[r²SCAN] near-interface N dangling bond with two N-Si back bonds in a nitrided-SiO2/Si(110) stack, 0.2 angstroms inside the silicon from interface 2 (remark: one site in one model; the defect moves or rebonds away from this site; the same calculation in HSE06 failed its lab check): (+1/0) charge transition level above the Si VBM = 0.34 eV